Computed values

Formula & Space group & Case & Functional & Remark & Lowest stable charge [e] \\
\hline
C & Fd$\bar{3}$m, cubic & substitutional Mo atom (MoC) & DD-RSH-CAM & - & -1 \\
rhombohedral GeTe & - & Ru interstitial (Ru$_{i}$) & DD-RSH-CAM & a lower state may be missing; a charge may not be stable; a further charge may be stable; this method missed its lab check & -2 \\